Ca1 Cr1 Mg1 Na1 O12 Si4 (space group C2) by r²SCAN+U => number of electrons in occupied 3d states per Cr atom 4.0, occupied Cr 3d band center relative to the valence band maximum -1.96 eV, number of electrons in occupied 3p states per Si atom 0.9, occupied Si 3p band center relative to the valence band maximum -5.17 eV, number of electrons in occupied 2p states per O atom 5.2, occupied O 2p band center relative to the valence band maximum -3.37 eV
Sc4BBr3Cl2 (space group C2/m) by DFT (r2SCAN) => number of electrons in occupied 3d states per Sc atom 1.7, occupied Sc 3d band center relative to the Fermi level -2.70 eV, number of electrons in occupied 2p states per B atom 2.8, occupied B 2p band center relative to the Fermi level -1.84 eV, number of electrons in occupied 4p states per Br atom 5.4, occupied Br 4p band center relative to the Fermi level -5.54 eV
Na4Au2BiSb (space group Amm2) by r²SCAN+rVV10 => number of electrons in occupied 5s states per Sb atom 1.7, occupied Sb 5s band center relative to the valence band maximum -8.89 eV, number of electrons in occupied 5p states per Sb atom 4.3, occupied Sb 5p band center relative to the valence band maximum -1.91 eV
Ni1 Se3 U1 (space group Pnma) by DFT (r2SCAN) => number of electrons in occupied 3d states per Ni atom 8.8, occupied Ni 3d band center relative to the Fermi level -1.73 eV, number of electrons in occupied 6d states per U atom 2.4, number of electrons in occupied 5f states per U atom 2.9, occupied U 5f band center relative to the Fermi level -0.97 eV, number of electrons in occupied 4p states per Se atom 4.4
As3 Cu1 Pt4 Sr2 (space group P$\bar{4}$m2) by DFT (r2SCAN) => number of electrons in occupied 4p states per As atom 3.8, occupied As 4p band center relative to the Fermi level -4.41 eV
As3 S4 Sc8 Se1 (space group R$\bar{3}$m) by DFT (r2SCAN) => number of electrons in occupied 3d states per Sc atom 1.9, occupied Sc 3d band center relative to the Fermi level -3.44 eV, number of electrons in occupied 4s states per As atom 1.6, occupied As 4s band center relative to the Fermi level -11.67 eV, number of electrons in occupied 4p states per As atom 4.1, occupied As 4p band center relative to the Fermi level -3.45 eV
Co2 La6 Ru1 (space group C2/m) by DFT (r2SCAN) => number of electrons in occupied 5d states per La atom 2.3, occupied La 5d band center relative to the Fermi level -1.60 eV, number of electrons in occupied 4f states per La atom 0.2, occupied La 4f band center relative to the Fermi level -1.45 eV, number of electrons in occupied 3d states per Co atom 8.0, occupied Co 3d band center relative to the Fermi level -1.48 eV
Cr1 La1 O6 Sn1 Sr1 (space group Pc) by r²SCAN+U => number of electrons in occupied 5d states per La atom 1.2, occupied La 5d band center relative to the valence band maximum -3.31 eV, number of electrons in occupied 4f states per La atom 0.2, occupied La 4f band center relative to the valence band maximum -2.48 eV, number of electrons in occupied 3d states per Cr atom 4.1, occupied Cr 3d band center relative to the valence band maximum -2.21 eV